Q: What does DFT-LDA give for 2L MoS₂ (R-type, AbA BcB → AbA CaC sliding) (+1% in-plane biaxial strain, sites labeled bottom to top, uppercase for anions and lowercase for cations) (remark: not checked against measurements)?
A: The C11 component of the monolayer's 2D stiffness tensor is 136.3 N/m and the C12 component of the monolayer's 2D stiffness tensor is 31.8 N/m.

Task: estimate the DFT-LDA result for an antiparallel PtS₂ homobilayer switching from AbC AcB to AbC BaC stacking by interlayer sliding (-2% in-plane biaxial strain, sites labeled bottom to top, uppercase for anions and lowercase for cations) (remark: not checked against measurements).
Answer: C11 component of the monolayer's 2D stiffness tensor 92.2 N/m and C12 component of the monolayer's 2D stiffness tensor 30.0 N/m

Task: estimate the DFT-LDA result for an antiparallel SnSe₂ homobilayer switching from AbC AcB to AbC BaC stacking by interlayer sliding (compressed along the stacking direction at 2 GPa, stacking written bottom first, anions in caps) (remark: not checked against measurements).
Answer: C11 component of the monolayer's 2D stiffness tensor 67.7 N/m and C12 component of the monolayer's 2D stiffness tensor 17.0 N/m

Task: estimate the r²SCAN+rVV10 result for an antiparallel bilayer of SnS2 sliding from AbC AcB to AbC BaC stacking (under a vertical pressure of 1 GPa, sites lettered from the bottom, anions in capitals) (remark: not checked against measurements).
Answer: C11 component of the monolayer's 2D stiffness tensor 81.4 N/m and C12 component of the monolayer's 2D stiffness tensor 19.9 N/m

Task: estimate the rev-vdW-DF2 result for a bilayer of α-In2Se3 (fourfold side up) on α-In2Se3 (fourfold side down) sliding from AbBcA BaCcB to AbBcA CbAaC stacking (sites lettered from the bottom, anions in capitals) (remark: not checked against measurements).
Answer: C11 component of the monolayer's 2D stiffness tensor 66.2 N/m and C12 component of the monolayer's 2D stiffness tensor 25.6 N/m

Q: What does DFT-LDA give for a bilayer of α-In2Se3-type In2S3 (fourfold side up) on α-In2Se3-type In2S3 (fourfold side down) sliding from AbBcA BaCcB to AbBcA CbAaC stacking (stacking written from the bottom layer up, anion sites capitalized) (remark: not checked against measurements)?
A: The C11 component of the monolayer's 2D stiffness tensor is 82.9 N/m and the C12 component of the monolayer's 2D stiffness tensor is 33.3 N/m.

Task: estimate the DFT-LDA result for an R-type H-MoTe₂ homobilayer undergoing interlayer translation from AbA BcB to AbA CaC registry (+2% in-plane biaxial strain, sites labeled bottom to top, uppercase for anions and lowercase for cations) (remark: not checked against measurements).
Answer: C11 component of the monolayer's 2D stiffness tensor 82.3 N/m and C12 component of the monolayer's 2D stiffness tensor 18.5 N/m

Task: estimate the r²SCAN+rVV10 result for 2L WS₂ (R-type, AbA BcB → AbA CaC sliding) (compressed along the stacking direction at 0.5 GPa, stacking written bottom first, anions in caps) (remark: not checked against measurements).
Answer: C11 component of the monolayer's 2D stiffness tensor 159.1 N/m and C12 component of the monolayer's 2D stiffness tensor 35.3 N/m

Q: What does DFT-LDA give for an antiparallel bilayer of HfS2 sliding from AbC AcB to AbC BaC stacking (at +4% biaxial strain, sites lettered from the bottom, anions in capitals) (remark: not checked against measurements)?
A: The C11 component of the monolayer's 2D stiffness tensor is 67.9 N/m and the C12 component of the monolayer's 2D stiffness tensor is 6.1 N/m.

Q: What does DFT-LDA give for an antiparallel bilayer of HfSe2 sliding from AbC AcB to AbC BaC stacking (sites lettered from the bottom, anions in capitals) (remark: not checked against measurements)?
A: The C11 component of the monolayer's 2D stiffness tensor is 75.6 N/m and the C12 component of the monolayer's 2D stiffness tensor is 14.1 N/m.

Q: What does DFT-LDA give for a stack of two identically oriented BN monolayers gliding from the Ab Bc to the Ab Ca arrangement (compressed along the stacking direction at 4 GPa, stacking written bottom first, anions in caps) (remark: not checked against measurements)?
A: The C11 component of the monolayer's 2D stiffness tensor is 299.1 N/m and the C12 component of the monolayer's 2D stiffness tensor is 70.7 N/m.